Computed values

uncoated wurtzite-phase ZnO (101̄0), ordered monolayer of the thiol C11H25NS (R-SH → RS* + H*, R = 11-aminoundecyl, H* on a surface anion), 4.47 molecules per nm², 3 per cell; optB88-vdW on rev-vdW-DF2 geometries (remark: not checked against measurements); ΔE_rxn per molecule (vs uncoated surface + gas, negative if favourable): -3.17 eV
4H-silicon carbide [P6₃mc, hexagonal], S dopant on a Si site (SSi), 4H polytype, charge +2, C3v symmetry, local vibrational mode: the 2nd highest of 3, mostly of atoms other than the defect's S, 2-fold degenerate, in a phonon gap; PBEsol at r²SCAN's lattice (remark: its lab check passed, but had no case like this); harmonic vibrational frequency: 693 cm⁻¹
V2AlC [P63/mmc], N trapped at a vacancy of C; r²SCAN+rVV10 on rescaled r²SCAN geometries (remark: not checked against measurements); log10 of the vacancy concentration per host atom required to trap 50% of the N at 100 °C: -43.4; log10 of the vacancy concentration per host atom required to trap 50% of the N at 400 °C: -24.3; log10 of the vacancy concentration per host atom required to trap 50% of the N at 800 °C: -15.5
Ru(0001) covered by a quarter monolayer of hcp-hollow O in a (2×2) structure, band of the C-C stretch of CH bonded to two C and Ru (mixed with the bend of CH bonded to two C and Ru; the highest in wavenumber of 3 such; 3 modes per cell) at the reacting site after the step RuCp2 → C10H9Ru* + H* (RuCp2 dissociates at a C-H bond of a ring), 1.0 nm² cell; DFT-PBEsol (remark: not checked against measurements; the product may have lower forms); IR intensity per cell from the dynamic dipole normal to the surface: 0.1 km/mol
amorphous In-Ga-Zn-O (In:Ga:Zn = 1:2:1), O atom (bonded to 2 In and 1 Ga at 1.85 to 2.12 Å), defect-free, quenched sample 7; LAK on r²SCAN geometries (remark: such values missed their lab check; a learned potential made the glass); electric quadrupole coupling constant C_Q of the O-17 nucleus: 5.34 MHz
bare Al(111) surface, surface Al atom (bonded to 6 Al, and to N of the adsorbate; 0.6 Å above the adsorbate-free surface's top heavy atom; one of 2 alike) beside intact adsorbed Hf(NEtMe)4, coverage 0.69 per nm²; r²SCAN on r²SCAN+rVV10 geometries; Al Bader charge (ground state): 0.78 e; Al Bader charge (core-hole state, incl. hole charge): -0.34 e
amorphous In-Ga-Zn-O (In:Ga:Zn = 1:4:1), O atom (bonded to 2 Ga and 1 Zn; 3.97 Å from the defect) at an O vacancy (charge 0; the missing O was bonded to 3 Ga; nearest metals Ga at 1.4 Å, Ga at 1.7 Å, Ga at 2.4 Å, Ga at 3.5 Å and In at 3.6 Å); LAK on r²SCAN geometries (remark: such values missed their lab check; a learned potential made the glass); electric quadrupole coupling constant C_Q of the O-17 nucleus: 5.22 MHz
cassiterite (tin dioxide), Ca dopant on a Sn site (CaSn), net spin 2 μB at charge +2 and 3 μB at charge +1, in a metastable form at charge +2; HISS (remark: may be a broken-symmetry spin state; the spin is unsure; such barriers missed their lab check, and real ones can be far lower); classical hole capture barrier at charge +1 from the configuration coordinate diagram: 0.11 eV; activation barrier for capture of a hole at charge +1, Marcus model: 0.11 eV
Cl2 adsorbed on bare GaAs(110), coverage 0.74 per nm², intact; r²SCAN+rVV10 (remark: this method missed its lab check; at best metastable, as a reacted form is lower in r2SCAN+rVV10); electronic adsorption energy ΔE_ads, exothermic negative: -0.70 eV
germanium telluride (GeTe) [R3m, rhombohedral], polar rhombohedral structure, in shear on (10-11) along [-12-10], other stresses relaxed; DFT-r2SCAN; separation of the germanium–tellurium neighbours most extended by the load when sheared to 0% strain: 2.817 Å; separation of the germanium–tellurium neighbours most extended by the load when sheared to 1.4% strain: 2.828 Å; separation of the germanium–tellurium neighbours most extended by the load when sheared to 2.4% strain: 2.838 Å; separation of the germanium–tellurium neighbours most extended by the load when sheared to 3% strain: 2.843 Å; separation of the germanium–tellurium neighbours most extended by the load when sheared to 3.5% strain: 2.847 Å; separation of the germanium–tellurium neighbours most extended by the load when sheared to 4.4% strain: 2.856 Å
the reaction Rh(EtCp)(cod)* → Rh(cod)* + (EtCp)* on Rh(211) precovered with 7.9 NH per nm², 1.78 nm² cell, cod: 1,5-cyclooctadiene; optB88-vdW//rev-vdW-DF2 (remark: the same calculation in rev-vdW-DF2 missed its lab check on clean surfaces' barriers; only an estimate, as no saddle converged); activation energy from the adsorbed reactant: 1.08 eV
cubic Y2O3 [Ia-3], Si on Y's site, on the Y site with 6 O neighbours at a mean 2.28 Å, net spin 1 μB at charge +2 and 0 μB at charge +1; DD-r²SCAN (remark: the host also self-traps holes; from an extrapolated curve; such barriers missed their lab check, and real ones can be far lower); classical hole capture barrier at charge +1 from the configuration coordinate diagram: 0.00 eV
rhombohedral Bi2Te3 [R-3m], S on Te's site, on the 6c site with 3 Bi + 2 Te neighbours at a mean 3.36 Å, with the pure elements as reservoirs; DFT-HSE06 (remark: not checked against measurements); formation energy for E_F in the middle of the band gap: 0.07 eV; favored charge state for the Fermi level at the gap center: 0.00 e; formation energy in the 0 charge state with the Fermi level at the valence band maximum: 0.07 eV
amorphous gallium zinc oxide with an atomic Ga:Zn ratio of 2:1, O atom (of a hydroxyl; neighbours Ga at 1.95 Å (which has 5 O), Zn at 2.10 Å (4 O), Zn at 2.10 Å (5 O); H at 1.000 Å; 1.0 Å from the defect) at interstitial H (charge +1; as a hydroxyl; nearest metals Ga at 2.4 Å, Zn at 2.5 Å, Zn at 2.5 Å, Ga at 2.7 Å and Ga at 2.8 Å); r²SCAN with half a core hole (remark: such values missed their lab check; a learned potential made the glass); O K-edge NEXAFS onset shift referenced to the same atom without the defect: 2.13 eV; O K-edge XANES centroid shift (same atom, with defect minus without): 1.20 eV
a-InGaZnO₄ obtained at a quenching rate of 3 K ps⁻¹, O atom (bonded to 2 In, 1 Ga and 1 Zn; 3.08 Å from the defect) at an O vacancy with one H 2.3 Å away (charge -1; as H on metal; the missing O was bonded to 2 In and 1 Ga; the metals nearest to the vacant site are Ga at 1.4 Å, In at 1.8 Å, In at 2.2 Å, Ga at 3.3 Å and Zn at 3.5 Å); LAK on r²SCAN geometries (remark: such values missed their lab check; a learned potential made the glass; metals trap two of the electrons, and in HSE06 such forms are almost never as stable as charge +1); electric quadrupole coupling constant C_Q of the O-17 nucleus: 2.48 MHz
Q³ α-cristobalite SiO₂(101) surface (4.9 SiOH nm⁻²), band of the O-H stretch of hydrogen-bonded OH bonded to Si (the higher in wavenumber of 2 such; one mode per cell) at the reacting site after the step O-SiMe3* + SiH2(NEt2)2 → O-SiH2(NEt2)* + SiMe3(NEt2) (earlier: SiMe3(NMe2) binds at O-H and loses NMe2 as HNMe2), 1.6 nm² cell; DFT-PBEsol (remark: not checked against measurements; the product may have lower forms); IR intensity per cell from the dynamic dipole normal to the surface: 21 km/mol
surface reaction O₃_ads → O₂_ads + O_ads on Ir(111) with 2.9 × 10¹⁴ cm⁻² of preadsorbed PF₃, 1.03 nm² cell; RPBE//rev-vdW-DF2 (remark: not checked against measurements; a stray imaginary mode, so a lower structure may lie near; an adsorbed state may be short-lived; it may split as it lands); reaction energy for separately adsorbed reactants and products: -2.01 eV
α-alumina [R3̄c, rhombohedral], Y–Y defect pair (YAl–YAl), charge +2, spin 1, about C1 symmetry, nucleus: Y with 8 O at 2.07 to 2.99 Å, part of the defect, 4.27 Å from the atom with the most spin; DD-PBE0 on HSE06 geometries (remark: the isotropic part lacks core polarization); ⁸⁹Y isotropic hyperfine coupling constant: -10.2 MHz; A_dip(⁸⁹Y) (A∥ = A_iso + 2A_dip): -1.80 MHz
Cu₃Sn [Pmmn, orthorhombic], D0a structure, axes b < c < a, in tension along [001], other stresses relaxed; DFT-r2SCAN (remark: not checked against measurements); engineering strain corresponding to the ideal tensile strength: 16.2 %
initially bare cubic TaN(100), then modified (N replaced by 3 F: 1.3 per nm²), recoil ejection of F from the surface, kick along the outward normal to the F atom, which has 1 F-Ta bond to the surface and is outermost, 0.77 nm² cell at 0 K; r²SCAN molecular dynamics (remark: not checked against measurements; the fragment may still share charge with the slab where its flight was stopped; from the kinematics of one elastic head-on hit from behind, so not a sputtering threshold); min. He ion impact energy for threshold recoil: 10.6 eV; min. Ne ion impact energy for threshold recoil: 6.11 eV; min. Ar ion impact energy for threshold recoil: 6.98 eV; min. Kr ion impact energy for threshold recoil: 10.1 eV; min. Xe ion impact energy for threshold recoil: 13.8 eV; lowest primary electron energy able to impart the threshold recoil: 50.3 keV
AlN (space group P63mc) doped with 1.3×10²¹ cm⁻³ Y (2.78% of the Al sublattice), periodic array of neutral dopants, at the undoped r2SCAN lattice, no spin-orbit coupling; DFT-r2SCAN (remark: the same calculation in HSE06 missed its lab check; other states lie between the host-like edges); theoretical change in the gap between the host-like VBM and CBM on doping: 0.005 eV
the gas-phase protolysis InCl3 + HBr → InBrCl2 + HCl; ωB97X-D3(BJ); bond length r(In–Cl) (reactant 1, reacting bond): 2.28 Å; Mayer bond order (MBO) of the reactive In–Cl bond in the first reactant: 1.06; Hirshfeld partial charge on the In atom of the first reactant: 0.67 e; separation between the H and Br atoms of the second reactant's reacting bond: 1.42 Å; Mayer bond order of the reacting H-Br bond in the second reactant: 0.99
Sc,F-codoped polar orthorhombic Hf₀.₅Zr₀.₅O₂ (Pca2₁) with Sc on 3.12% of cation sites and F on 1.56% of anion sites, stress-free, one quasi-random Zr16Hf15ScO63F cell, single domain, axis 1 the long one and 3 along the polarization as counted from fluorite; DFT (LDA) (remark: not checked against measurements); piezoelectric tensor component d33: -2.8 pm/V; piezoelectric tensor component d31: -1.1 pm/V; piezoelectric tensor component d32: -2.3 pm/V; piezoelectric tensor component d15: -1.9 pm/V; piezoelectric tensor component d24: 7.9 pm/V; substrate-clamped piezoelectric response d33,f along c: -4.02 pm/V
rhombohedral barium titanate, Mn dopant on a Ba site (MnBa), with the pure elements as reservoirs; rev-vdW-DF2 with HSE06 band edges (remark: not checked against measurements); formation energy for E_F in the middle of the band gap: 4.33 eV; favored charge state for the Fermi level at the gap center: 1 e
amorphous LaAlO₃ network, one Ne atom, at one cell's lowest site, centred 2.56 Å from the nearest atom of the undisturbed glass, closest contact Ne to O 2.64 Å; r²SCAN+rVV10 (remark: not checked against measurements; a learned potential made the glass); incorporation energy relative to the isolated gas species (negative if bound): 0.26 eV; zero-point energy correction to the solution energy: 0.03 eV
HBr on an initially clean, non-crystalline HfO₂ surface, coverage 0.84 per nm², reacted: split into Br (on Hf) and H (on O), 1 Br-H bond opened; rev-vdW-DF2//r²SCAN+rVV10 (remark: not checked against measurements; one small patch, and a learned potential made the glass; other products may be lower); ΔE_ads, reactive, from the gas phase (exothermic < 0): -2.44 eV
H/β-Si₃N₄(0001) (reconstructed, no other adsorbates, H coverage 12.0 nm⁻²), 1.50 nm² cell; r²SCAN+rVV10 (remark: a rebuilt layer, which a real surface needn't reach; from a provisional projection); mean ICOHP per H–N bond, added H with 1 N neighbours: -8.72 eV; ICOBI-derived mean bond order of H–N bonds formed by added H having 1 N in the first coordination shell: 0.86
zinc-blende SiGe [F-43m], Co on Si's site, an ordered alloy, charge 0, spin 1/2, about C3v symmetry, nucleus: Co with 4 Ge at 2.35 to 2.40 Å, part of the defect and with the most spin; DD-PBE0 on HSE06 geometries (remark: may be spin-contaminated); atomic spin population (Voronoi partitioning): 1.432 electrons
oxygen vacancy (V_O) close to the interface between amorphous Al₂O₃ and amorphous InGa₃Zn₂O₈, 0.7 Å into the amorphous Al2O3 from interface 1; DFT-HSE06 (remark: one site in one model; one charge is only metastable; includes a wider rearrangement of the stack; an unsure charge correction; a lower structure may be missing; this method missed its lab check); +2/+1 CTL referenced to the VBM of amorphous InGa₃Zn₂O₈: 5.12 eV; +2/0 CTL referenced to the VBM of amorphous InGa₃Zn₂O₈: 4.11 eV
amorphous In-Ga-Zn-O (In:Ga:Zn = 3:1:1), O atom (bonded to 2 In and 1 Ga; 3.52 Å from the defect) at interstitial H (charge +1; as a hydroxyl; nearest metals Zn at 2.2 Å, In at 2.4 Å, In at 2.6 Å, Ga at 2.6 Å and In at 2.9 Å); HSE06 on r²SCAN geometries (remark: such values missed their lab check; a learned potential made the glass); electric quadrupole coupling constant C_Q of the O-17 nucleus: 3.66 MHz
the product complex of the gas-phase oxygen transfer Rh(acac)(cod) + N2O → RhO(acac)(cod) + N2, singlet; acac: acetylacetonate, cod: 1,5-cyclooctadiene; PBE0-D3(BJ)//ωB97X-D3(BJ) (remark: not checked against measurements; spin-contaminated); relative enthalpy at 298 K (vs. separated reactants): 69.5 kJ mol⁻¹
MoCl₅ adsorbed on the Si-terminated Mo₃Si(110) surface pre-covered by 7.4 Cl nm⁻², 1.35 nm² cell; optB88-vdW//rev-vdW-DF2 (remark: a rough estimate, and no saddle; the path's top lies elsewhere); energy required to push the molecule through the adsorbed layer, relative to the gas: 1.48 eV